Computed values

In4CaSe7 (C2, #5) by r2SCAN → bulk modulus 24 GPa
BeCs2GeTe4 (Fddd, #70) by HSE06 → theoretical least direct gap 1.82 eV, theoretical band gap with spin-orbit coupling 1.51 eV
CdCrTe2 (I-42d) by r2SCAN → largest atomic moment 3.70 μB, magnetisation 0.36 T, size of the spin polarisation at Fermi level 100 %, lead of parallel spins over the best other order 59 meV per magnetic atom
InHf2SbO8 (Immm), temperature: 300 by Boltzmann equation in PET-MAD, on a structure that the potential relaxed and DFT didn't → share of the lattice thermal conductivity that is tunnelling between modes at 300 K by the Boltzmann equation in a learned potential 1.49 %, share of the heat-carrying phonons' scattering that is by four-phonon collisions at 300 K by the Boltzmann equation in a learned potential 5.2 %, free path beyond which half of the heat is carried at 300 K by the Boltzmann equation in a learned potential 59.4 nm, lattice thermal conductivity along a at 300 K by the Boltzmann equation in a learned potential 17.84 W/(m K), lattice thermal conductivity along b at 300 K by the Boltzmann equation in a learned potential 17.91 W/(m K), lattice thermal conductivity along c at 300 K by the Boltzmann equation in a learned potential 28.39 W/(m K)
Au3GdO6 (P-3m1, #164) by HSE06 → theoretical band gap 3.13 eV
CuAg2Zn3 (P-3m1) by G0W0 from r2SCAN → lifetime of electrons at 2 eV by G0W0 21.6 fs, inelastic mean free path of electrons at 2 eV by G0W0 24.6 nm, inelastic mean free path of electrons at 5 eV by G0W0 5.4 nm, lifetime of holes at 2 eV by G0W0 13.1 fs, inelastic mean free path of holes at 2 eV by G0W0 9.4 nm
Mg23Sr6Li(100) surface (Fm-3m, #225) by r2SCAN → surface energy 0.64 J/m2
Bi2PbTe2S2 (R-3m, #166) by HSE06+D3 → formation energy -0.40 eV/atom
TiLiO2 (Fd-3m, #227) by r2SCAN, from the optical spectrum → plasma energy of the free electrons 1.31 eV
Sn2Lu2O7 (P4_12_12, #92) by HSE06 → theoretical least direct gap 4.28 eV, density 7.46 g/cm³, energy above competing phases 122 meV/atom
Na4Eu(CN2)3 (Im-3m) by PBEsol+U → static dielectric constant 12.7
RhIr3O8 (Cmmm) by r2SCAN → bulk modulus 289 GPa